Computed values

- molybdenum indium carbide Mo2In2C in P63/mmc, +2% (0001) biaxial strain: r²SCAN mean atomic volume 17.1 A^3/atom
- MgZn3Se4 in Cm, Cm order with 46% unlike pairs: GGA-PBEsol mean atomic volume 23.3 A^3/atom
- Hf2MnS3Se3 in Cm, fixed Ti2MnSe3S3 cell: LDA electronic DOS in a window of about ±0.2 eV centered on the Fermi energy 0.230 states/eV per atom, spin polarization near the Fermi level -36.92 %, largest atomic spin magnetic moment 2.777 μB
- MgSe2Te4Zn5 in P3m1, +1.2% (0001) biaxial strain: DD-RSH-CAM calculated band gap E_g 1.94 eV
- rhenium molybdenum selenide ReMoSe4 in Cmm2: r²SCAN (remark: doubtful: it includes the strain energy of another functional's geometry) ΔH_f -0.46 eV atom⁻¹
- V-Cr-Mn compound VCr2Mn3 in P4/mmm: GGA-PBEsol ΔH_f -0.08 eV atom⁻¹
- VGe2 in Pnma: r²SCAN mean atomic volume 15.2 A^3/atom
- Nb-W-Mo compound Nb4W2Mo3 in P-3m1: PET-OMAD-S (machine-learned potential) Hill-averaged shear modulus G_H 72.03 GPa, Young's modulus E in the Hill approximation 194.4 GPa, elastic tensor component C11 306.0 GPa, elastic tensor component C12 165.1 GPa, elastic tensor component C13 173.5 GPa, elastic tensor component C33 296.1 GPa